Zr5Pb3 on AlGaAs2(110) by r2SCAN meta-GGA → specific interfacial energy -0.58 J/m2
LaZn4 on AlGaSb2(001) by r2SCAN meta-GGA → specific interfacial energy -0.58 J/m2
Mg2Er on AlGaN2(10-10) by r2SCAN meta-GGA → specific interfacial energy -0.97 J/m2
Ga2AsSb(001) contacted by Au3In by r2SCAN meta-GGA → specific interfacial energy 0.34 J/m2
Si(110) contacted by Co2Si, with Cl segregated at the interface by r2SCAN meta-GGA → specific interfacial energy 0.55 J/m2
InAs(001) contacted by CuS by r2SCAN meta-GGA → specific interfacial energy -0.08 J/m2
BP(001) contacted by Ho by r2SCAN meta-GGA → specific interfacial energy -0.72 J/m2
Mo3Si on AlGaN2(10-10) by r2SCAN meta-GGA → specific interfacial energy 2.17 J/m2